DFT results

When the reaction MoCp(CO)2(NO)* → Mo(CO)2(NO)* + (Cp)* on Mo(321) is calculated with optB88-vdW//rev-vdW-DF2 (remark: the same calculation in rev-vdW-DF2 missed its lab check; it probably has a faster way to split; only an estimate, as no saddle converged; further bonds break past the saddle), the Ea from the adsorbed reactant is 1.35 eV and the transition-state energy relative to the gas-phase reactant is -4.72 eV. When a Zn atom (bonded to 4 O at 1.90 to 2.13 Å) in amorphous InGaZnO4 of low density (5.24 g/cm³) (defect-free, quenched sample 5) is calculated with HSE06 on r2SCAN geometries (remark: such values missed their lab check; a learned potential made the glass), the ⁶⁷Zn C_Q is -21.2 MHz. We ran HSE06-D3(BJ)//r2SCAN+rVV10 on the reaction Li(OCH3)* → Li vacancy + Li(OCH3)(g) at a top Li atom (originally bonded to 5 F) on (100) LiF (1.18 nm² cell) (remark: not checked against measurements) and found that its desorption energy of the etching product is 4.04 eV. We ran r2SCAN+rVV10 on the band of the symmetric N-H stretch of hydrogen-bonded NH2 bonded to Si (one mode per cell) at the reacting site after the step N-H* + MoCl5 → N-MoCl4* + HCl on β-Si3N4(0001) with 6.0 NH2 and 6.0 NH per nm² (1.5 nm² cell) (remark: such values missed their lab check in r2SCAN+rVV10; the product may have lower forms; rough for a hydrogen-bonded group) and found that its 0→1 transition wavenumber (Morse oscillator estimate) is 3307 cm-1. When the reaction O-SiMe3* + Sn(NMe2)4 → O-Sn(NMe2)3* + SiMe3(NMe2) (inhibitor's displacement; following O-H* + SiMe3(NMe2) → O-SiMe3* + HNMe2; the grafted Si is bonded to one O of the surface) on silanol-terminated SiO2(101) in the α-cristobalite structure, αOH = 4.9 OH/nm² (single silanols only) (1.63 nm² cell) is calculated with ωB97M-V//r2SCAN+rVV10 (remark: not checked against measurements; a lower path may exist; includes a rearrangement after desorption), the overall barrier height, largest energy difference between any state and a later, higher one, counting desorption is 2.20 eV. When an O atom (bonded to 3 In and 1 Zn; 3.77 Å from the defect) at an O vacancy holding two H (charge +2; as one H on metal and a hydroxyl; the missing O was bonded to 2 In and 1 Ga; nearest metals Ga at 1.8 Å, In at 2.2 Å, In at 2.4 Å, Ga at 3.4 Å and Zn at 3.5 Å) in amorphous In-Ga-Zn-O (In:Ga:Zn = 3:1:2) is calculated with DFT (r2SCAN) (remark: such values missed their lab check; a learned potential made the glass; the sign means little, as η is near 1), the electric quadrupole coupling constant C_Q of the O-17 nucleus is -2.97 MHz and the electric field gradient asymmetry parameter is 0.96. We ran r2SCAN+rVV10 on O2 on fluorinated rutile TiO2(110) (5.2 terminal F and 5.2 bridging F per nm²) (coverage 0.87 per nm², intact) (remark: the surface is metastable, as it has a lower form) and found that its shortest nonbonded O···Ti distance between adsorbate O and surface Ti is 3.78 Å and its maximum adsorption-induced O–O bond length change is 0.000 Å. When a Si dangling bond (backed by three Si, a centre of the Pb family) near the interface of SiO2 on (001) silicon (model 2) (1.2 Å into the Si from interface 2, total charge 0, reaction: Si• + H2 → Si-H + H) is calculated with RPBE (remark: one path at one site in one model; the released atom ends up bonded, not free; the same calculation in HSE06 missed its lab check), the initial-state energy on the reaction path, measured from the bare neutral dangling bond and isolated H2 is 0.62 eV, the ETS relative to neutral DB + H2(g) is 0.95 eV, the final-state energy relative to the isolated neutral dangling bond and gas-phase H2 is 0.51 eV and the reaction energy from isolated reactants to isolated products is 1.36 eV. We ran DD-PBE0 on interstitial O in amorphous In-Ga oxide (In:Ga = 1:2) (at a site where it rests at charge 0 as a peroxide ion, with O bonded to Ga at 1.95 Å, In at 2.18 Å, and O bonded to In at 2.14 Å, In at 2.15 Å, Fermi level at the conduction band minimum, against ½O2) (remark: a learned potential made the glass; not checked against measurements, and a related check on crystals missed; a single hole may be bound too weakly; one site in one model; includes a lasting rearrangement of the glass) and found that its defect formation energy, q = -1 is -0.15 eV. When the reaction O-[C4H12NSi]* + Hf(MeCp)2Me2 → O-Hf(MeCp)2Me* + [C4H12NSi]Me (Hf(MeCp)2Me2 = dimethylbis(methylcyclopentadienyl)hafnium) at a full inhibitor layer of bis(dimethylamino)dimethylsilane (bound by SiMe2(NMe2)2 + H* → SiC4H12N* + C2H7N; 1.7 per nm²) on amorphous HfO2 with 6.7 OH per 100 Å² of surface (1.19 nm² cell, gas at 10 Pa) is calculated with transition-state theory on rev-vdW-DF2//r2SCAN+rVV10 (remark: not checked against measurements; crowded by its periodic images; from a constrained structure, not a true saddle; one patch of a glass that a learned potential made; other bonds change too; with estimated vibrations), the log10 of the first-order rate constant for reaction of the adsorbed species, in s⁻¹, at 250 °C is -24.2. When wurtzite AlN with Hf on 4.17% of the cation sites and C on 4.17% of the anion sites (stress-free, one quasi-random Al46Hf2C2N46 cell, lowest unconstrained path found for polarization reversal in 48 formula units) is calculated with DFT (r2SCAN) (remark: not checked against measurements), the transition-state energy for polarization switching, relative to the initial polar state is 79.7 meV per formula unit. When Si in Fd-3m (in biaxial tension in (110), equal strains in the plane, free along its normal) is calculated with DFT (r2SCAN), the biaxial modulus in the linear elastic regime is 223 GPa. We ran transition-state theory with Eckart tunneling on ωB97M-V//ωB97X-D3(BJ) on the gas-phase silylation Ir(acac)(cod) + Si2H6 → Ir(SiH3)(cod) + SiH3OC(CH3)(CHC(CH3)(O)) (acac: acetylacetonate, cod: 1,5-cyclooctadiene) (remark: not checked against measurements; a far lower saddle may exist) and found that its log10 of the high-pressure-limit rate constant (cm³ molecule⁻¹ s⁻¹) at 100 °C is -23.8, its log10 of the high-pressure-limit rate constant (cm³ molecule⁻¹ s⁻¹) at 200 °C is -20.9, its log10 of the high-pressure-limit rate constant (cm³ molecule⁻¹ s⁻¹) at 300 °C is -19.7 and its log10 of the high-pressure-limit rate constant (cm³ molecule⁻¹ s⁻¹) at 400 °C is -19.0. We ran RPBE//r2SCAN+rVV10 on the reaction C2H2(g) → C2H2* (addition to dangling bonds; one C atom bonds to each site) at an atom of a step's edge and a top atom bonded to it (bare Si and bare C) on 4H-polytype SiC, (000-1) surface with bilayer steps, remaining dangling bonds terminated by H (2.62 nm² cell) (remark: not checked against measurements) and found that its adsorption energy before reaction (negative if bound) is 0.11 eV and its ΔE_rxn from the separated reactants to the product is -2.14 eV. When La3Al11 in Immm (r2SCAN structure, axes a < b < c) is calculated with LAK + Boltzmann transport with a constant relaxation time (remark: the same calculation in r2SCAN missed its lab check on Hall coefficients for a constant mean free path; the mean Hall coefficient's sign depends on the scattering that is assumed), the ordinary RH (B ∥ a, B → 0, 295 K) is -0.652 ×10⁻¹⁰ m³/C, the ordinary Hall effect (OHE) coefficient in a weak b-axis magnetic field at 295 K (negative for electrons) is 2.30 ×10⁻¹⁰ m³/C, the ordinary weak-field Hall coefficient at 295 K with the field along the c axis (negative for electron-like carriers) is 1.84 ×10⁻¹⁰ m³/C and the direction-averaged ordinary low-field Hall coefficient RH at 295 K (negative for electrons) is 1.16 ×10⁻¹⁰ m³/C. When the gas-phase ion-pair formation e⁻ + Co(MeCp)(CO)2 → Co(CO)2⁺ + MeCp⁻ + e⁻ is calculated with ωB97M-V//ωB97X-D3(BJ) (remark: not checked against measurements), the 0 K thermochemical threshold energy is 8.36 eV. We ran B2GP-PLYP-D3(BJ)//ωB97X-D3(BJ) on the gas-phase ion-pair formation e⁻ + SiH3Ph → SiH3⁻ + Ph⁺ + e⁻ (remark: not checked against measurements) and found that its 0 K thermochemical threshold energy is 11.09 eV. When K-doped Σ9 (221)[1-10] symmetric tilt grain boundary of fcc Au (one solute atom per 0.77 nm²) is calculated with DFT (PBEsol) (remark: only its sign in r2SCAN was checked against measurements), the Rice-Wang embrittlement energy per solute atom, signed negative for embrittlers and positive for cohesion enhancers, solute not redistributed after cleavage is -1.43 eV. We ran ωB97M-V//ωB97X-D3(BJ) on the gas-phase ion-pair formation e⁻ + Hf(CH2tBu)Cl3 → Hf(CH2tBu)Cl2⁺ (rearranged) + Cl⁻ + e⁻ (remark: not checked against measurements) and found that its 0 K thermochemical threshold energy is 7.95 eV. When the reaction La* + 3 Cl* + TMEDA(g) → La vacancy + LaCl3(TMEDA)(g) (TMEDA = tetramethylethylenediamine) at a top La atom (originally bonded to 8 Cl) on (10-10) LaCl3 (1.96 nm² cell) is calculated with RPBE//r2SCAN+rVV10 (remark: not checked against measurements), the ΔE_overall per atom removed is 0.87 eV. When Ba3CrN3 in No. 176 (r2SCAN structure) is calculated with r2SCAN+SOC + Boltzmann transport with a constant mean free path (remark: not checked against measurements; the structure isn't fully relaxed), the transverse orbital magnetoresistance Δρ/ρ at Bλ = 100 T nm (averaged over three axes) is 2.7 %, the transverse orbital magnetoresistance Δρ/ρ at Bλ = 1000 T nm (averaged over three axes) is 57 %, the orbital contribution to the longitudinal magnetoresistance at Bλ = 100 T nm, averaged over x, y and z is 1.6 % and the orbital contribution to the longitudinal magnetoresistance at Bλ = 1000 T nm, averaged over x, y and z is 14 %. We ran PW6B95-D3(BJ)//ωB97X-D3(BJ) on the gas-phase ligand exchange Rh(C2H4)2Cp + Al(CH3)3 → Rh(C2H4)2(CH3) + Al(CH3)2Cp (remark: not checked against measurements) and found that its enthalpy change at 298 K from the separated reactants to the singlet activated complex of step 2 of 2 is 68.7 kJ mol⁻¹. We ran transition-state theory on RPBE on a single Mo adatom on the Mo/Co(0001) surface alloy with 25% Mo in the top layer (remark: not checked against measurements; the added element's arrangement is assumed) and found that its single-path hopping rate in the most favorable direction at 25 °C is 43000 s⁻¹, its single-path hopping rate in the most favorable direction at 100 °C is 1.7e+06 s⁻¹, its single-path hopping rate in the most favorable direction at 250 °C is 1.1e+08 s⁻¹ and its single-path hopping rate in the most favorable direction at 400 °C is 1.1e+09 s⁻¹. When scission of surface-bound TiH(NH2)F into surface-bound TiHF and NH2 on the N/Ti termination of TiN(100) is calculated with rev-vdW-DF2 (remark: this method puts whole depositions too far uphill), the surface reaction energy ΔE, each adsorbate in its own cell is 1.46 eV. When the reaction cyclo[C(CH3)CH2CH2CH2CH]* → cyclo[C(CH3)CH2CH2CHCH]* + H* on Ru(0001) is calculated with RPBE//rev-vdW-DF2, the transition-state energy relative to the gas-phase reactant is 0.51 eV. When CH* → C* + H* on W(110) is calculated with RPBE//rev-vdW-DF2 (remark: not checked against measurements), the surface reaction energy ΔE, each adsorbate in its own cell is 0.25 eV. We ran B2GP-PLYP-D3(BJ)//ωB97X-D3(BJ) on the gas-phase dissociative ionization e⁻ + GeMe2F → GeMe2 + F⁺ + 2 e⁻ (remark: not checked against measurements; a structure keeps a stray imaginary mode) and found that its 0 K thermochemical threshold energy is 21.75 eV. We ran ωB97M-V//ωB97X-D3(BJ) on the gas-phase reaction of RhCl3 with HCl giving the oxidative-addition product RhHCl4 and found that its Eckart tunneling enhancement factor at 100 °C for the highest TS of the reaction on the triplet surface is 1.5, its Eckart tunneling enhancement factor at 200 °C for the highest TS of the reaction on the triplet surface is 1.3, its Eckart tunneling enhancement factor at 300 °C for the highest TS of the reaction on the triplet surface is 1.2 and its Eckart tunneling enhancement factor at 400 °C for the highest TS of the reaction on the triplet surface is 1.1. When the gas-phase dissociative electron attachment e⁻ + CF2=CH → CF2 + CH⁻ (parent molecule: 2,2-difluorovinyl radical) is calculated with r2SCAN-D4//ωB97X-D3(BJ) (remark: not checked against measurements), the 0 K thermochemical threshold energy is 3.84 eV. We ran harmonic transition-state theory on optB88-vdW//rev-vdW-DF2 on AlH–N(CH3)2 bond cleavage in adsorbed AlH(N(CH3)2), leaving AlH* and N(CH3)2*, on the Al/Co-terminated (110) surface of CoAl (remark: the same calculation in rev-vdW-DF2 missed its lab check on barriers) and found that its decadic logarithm of the forward rate coefficient in s⁻¹ at 200 °C is -1.5, its decadic logarithm of the forward rate coefficient in s⁻¹ at 300 °C is 0.7, its decadic logarithm of the forward rate coefficient in s⁻¹ at 400 °C is 2.3 and its log10 of the reverse rate constant in s⁻¹ at 300 °C, per site at unit coverages is 8.5. When the gas-phase reaction Ca(OEt)2 → CaH(OEt) + MeCHO is calculated with r2SCAN-D4//PBE0-D3(BJ) (remark: not checked against measurements), the ΔH(298 K) of reaction is 230.8 kJ mol⁻¹. When Bi-doped 3C-SiC (F-43m) with 6.25% of the Si sites substituted (3.0×10²¹ cm⁻³) (periodic array of neutral dopants, at the undoped r2SCAN lattice, no spin-orbit coupling) is calculated with LAK on r2SCAN geometries (remark: not checked against measurements), the height of the Fermi level above the conduction band bottom in the undoped crystal with the same free-electron density and a uniform neutralising background is 0.952 eV.